Simulation summary

Within DFT-r2SCAN, Zr4CoAu (space group P4/mcc) is found to have a Zr 4d orbital occupancy per atom of 3.1, an occupied Zr 4d band center relative to the Fermi level of -1.51 eV, a Co 3d orbital occupancy per atom of 7.9, an occupied Co 3d band center relative to the Fermi level of -2.05 eV, an Au 5d orbital occupancy per atom of 9.5 and an occupied Au 5d band center relative to the Fermi level of -5.63 eV.